Simulation summary

ZrI4 [C2/c], -0.75% biaxial strain in the (001) plane; PBE0@PBE; calculated band gap 3.40 eV